Simulation summary

the reaction FeBr(CO)4(g) + e⁻ → Fe(CO)4⁺(g) + Br⁻(g) + e⁻ was studied in B2GP-PLYP-D3(BJ)//ωB97X-D3(BJ) (remark: not checked against measurements; a ground state's spin is unsure), where its thermochemical threshold at 0 K equals 7.07 eV.